Computed values

Compound; Space group; System; Functional; Remark; Result
platinum digermanide(010) slab; Pnnm; film thickness 12.6 Å; PBE; -; "mean nearest-neighbor separation 2.511 angstrom; extent of the slab's atomic coordinates along the surface normal 10.82 angstrom; shortest nearest-neighbor distance 2.474 angstrom"
chromium(III) nitride(11-20) slab; P-6m2; film thickness 9.4 Å; vdW-DF-C09; doubtful: it includes the strain energy of another functional's geometry; surface energy per unit area 3.36 J/m2
GeSiO4(010) slab; Cmmm; film thickness 12.3 Å; PET-MAD-S 1.6 (machine-learned potential); -; surface energy per unit area 1.20 J/m2
rock-salt sodium fluoride; Fm-3m; Ba-for-Na substitution, on 1 of 16 sublattice sites; PBE; doubtful; substitutional energy 1.15 eV